{"formula": "Al2Mg3Ge3", "sg": "Pnma, orthorhombic", "xc": "DFT (r2SCAN)", "magnetic moment per atom [μB per atom]": 0.0}
{"formula": "Zr2AsTe2", "sg": "R-3m", "xc": "r2SCAN+rVV10", "magnetic moment per atom [μB per atom]": 0.0}
{"formula": "V2CuTe4", "sg": "Pm, monoclinic", "xc": "r2SCAN+rVV10", "magnetic moment per atom [μB per atom]": 0.5}
{"formula": "TiPbTeO6", "sg": "P-31c, trigonal", "xc": "DFT (r2SCAN)", "magnetic moment per atom [μB per atom]": 0.0}